Computed values

single Ti adatom on bare CoSi2(111), ending in a Si-Co-Si trilayer by r²SCAN+rVV10 => distance to the nearest Si atom (at its lowest site) 2.47 Å, height above the clean surface's outermost atom (at its lowest site) 0.90 Å, Bader charge (at its lowest site) 1.31 e, magnitude of its Hirshfeld spin moment (at its lowest site) 0.00 μB
lone Pt atom adsorbed on H-covered Si(100)-2×1 (two H per dimer, one on each Si atom) by r²SCAN+rVV10 => distance to the nearest Si atom (at the easiest hop's saddle) 2.43 Å, height above the clean surface's outermost atom (at the easiest hop's saddle) -1.44 Å, Bader charge (at the easiest hop's saddle) -1.55 e, magnitude of its Hirshfeld spin moment (at the easiest hop's saddle) 0.00 μB